Simulation summary

DD-PBE0 on HSE06 geometries run on beta-gallium sesquioxide, Zn substitutional on Ga adjacent to a Ti substitutional on Ga, charge +1, spin 1/2, on the Ga site with 4 O at a mean 1.84 Å and the Ga site with 6 O at a mean 2.00 Å, about C1 symmetry, nucleus: Ga with 6 O at 1.93 to 2.07 Å, 2.04 Å from the atom with the most spin finished: Voronoi atomic spin population ρ = -0.006 electrons
r2SCAN on HSE06 geometries run on tetragonal SrTiO3 (I4/mcm), Os on Ti's site, charge +3, spin 1/2, about C1 symmetry, nucleus: O with 1 Os at 1.87 Å, 1 Ti at 2.16 Å and 2 Sr at 2.81 to 2.82 Å, 1.87 Å from the atom with the most spin, mean of 2 alike (remark: some of the distortion may be the host's own) finished: Voronoi atomic spin population ρ = 0.108 electrons